Compound  Space group  Method  Remark  CBM effective mass [m₀]
MgHgZn₂S₄  P3m1  revPBE  -  0.17
Al₂In₃GaN₆  Cm  GGA-PBEsol  -  0.14
Sb4SeS3I4  Pm  PBE+D3(BJ)  -  0.42
BiSbSTe₂  Cm  PBE+D3  doubtful: the gap is so narrow that the bands may be inverted  0.15